Computed values

## freestanding (111)-oriented HfO2 thin film 3 cation layers thick, cut from the ferroelectric orthorhombic Pca2_1 phase, c as polar axis, positive polar surface functionalized with OH⁻ and negative one with H⁺, areal density 1 per 45 Å² each
HSE06 on r2SCAN+rVV10 geometries results
remark: not checked against measurements; sensitive to the arrangement of H; the k-mesh can miss a band edge
EA (bulk band edge, positive polar face): 1.62 eV
Eea relative to the bulk conduction-band edge (negatively polarised face): 1.20 eV